Computed values

| Crystal | System | Method | Remark | Ga 2p BE shift vs. mean Ga BE of the defect-free film [eV] |
|---|---|---|---|---|
| amorphous InGaZnO4 generated with a cooling rate of 270 K/ps | Ga atom (neighbours O at 1.88, 1.89, 1.93, 1.93 and 2.06 Å; nearest metal Zn at 2.96 Å; 2.49 Å from the defect) at interstitial H (charge +1; as a hydroxyl; nearest metals Ga at 2.3 Å, In at 2.5 Å, Ga at 2.5 Å, Zn at 2.6 Å and Ga at 2.7 Å) | LAK ΔSCF on r2SCAN geometries | not checked against measurements; a learned potential made the glass; without the cell's charged background, about 0.2 eV higher per unit of positive charge | 0.04 |